Simulation summary

Bi3Sc6Te2S in C2/m, monoclinic | r2SCAN+SOC (remark: doubtful: it includes the strain energy of another functional's geometry) | excess enthalpy over a mechanical mixture of R-3m Sc2BiTe and R-3m Sc2BiS: 16.60 meV/atom